First-principles data

- Na2AlH5 (space group P4/mmm), +3.6% biaxial strain in the (110) plane, other dimensions held: r2SCAN meta-GGA me* 0.45 mₑ
- C12O12Ru4S4 (space group I-43m), at 3 GPa: r2SCAN+rVV10 me* 2.49 mₑ
- CsKLaBiTe4 (space group P2/m): r2SCAN meta-GGA (remark: doubtful) me* 0.26 mₑ
- Ca4MgTe4S (space group Immm): r2SCAN meta-GGA (remark: doubtful) me* 0.41 mₑ
- InAlN2 (space group Pmc21): DFT (PBEsol) me* 0.17 mₑ
- GeSi5 (space group C222), +3% biaxial strain in the (001) plane: r2SCAN meta-GGA (remark: doubtful: the gap is so narrow that the bands may be inverted) me* 0.27 mₑ
- Ca2TeF2 (space group P-3m1), -1.5% biaxial strain in the (11-20) plane, other dimensions held: r2SCAN+SOC me* 0.56 mₑ
- HfSn2GeO8 (space group Cmmm): DFT (PBEsol) me* 0.27 mₑ
- As2SSe2 (space group C2/m), at 0.5 GPa: MN12-SX me* 0.19 mₑ
- Li2SrGeSe4 (space group I-42m), at 1 GPa: AM05 me* 0.37 mₑ
- SO2 (space group Aea2): r2SCAN meta-GGA me* 2.99 mₑ
- GeAs2 (space group Pbam): rev-vdW-DF2 me* 0.12 mₑ